Calculated properties

- rhombohedral GdAuAl₄Ge₂ (R-3m): PBEsol+U calculated band gap 0.00 eV
- tetragonal Sc₄ZrCd₅ (P4/mmm): HSE06 calculated band gap 0.00 eV
- tetragonal Mg₂BeZn₂Te₅ (I-4m2), -0.8% [110] uniaxial strain: HSE06 (remark: doubtful: the cell may not be fully relaxed) calculated band gap 2.74 eV
- tetragonal Pt₅NiCu₄ (P4/mmm): PBEsol+DMFT calculated band gap 0.00 eV
- orthorhombic Cu₂SnS₂Te (Imm2): HSE06 calculated band gap 0.78 eV
- triclinic Al₅Ga₃P₄As₄ (P1), -3% [100] uniaxial strain: PBEsol calculated band gap 0.00 eV
- tetragonal Zr₂Nb₄TaMoGe₄ (I4mm): HSE06 calculated band gap 0.00 eV
- trigonal CaZrSeO₆ (P312), biaxially strained by +1.6% in the (11-20) plane: optB88-vdW calculated band gap 1.96 eV
- trigonal Lu₉Al₃SO₂ (P-3m1): r²SCAN calculated band gap 0.00 eV
- ReGe (P213): LDA calculated band gap 0.00 eV
- monoclinic CsCrAs₂S₇ (C2): HSE06 (remark: not the ground state) calculated band gap 2.51 eV
- B-tantalum pentoxide, biaxially strained by +0.5% in the (001) plane: HSE06 calculated band gap 4.62 eV [measured: unstrained Ta2O5 (phase not stated): band gap = 4.1 eV (approximate value)]
- tetragonal Ni₄CuSn₂Sb (I4/mmm): r²SCAN calculated band gap 0.00 eV
- tetragonal La₂MnZnAs₂S₂ (P-4m2), biaxially strained by +0.5% in the (100) plane: PBEsol (remark: doubtful: the gap is so narrow that the bands may be crossed or inverted) calculated band gap 0.05 eV
- monoclinic Co₃Cu₂In (C2/m): SOGGA11 calculated band gap 0.00 eV
- rhombohedral YAl₂CNO (R-3m), keeping the ScAl₂CNO lattice: HSE06 calculated band gap 0.78 eV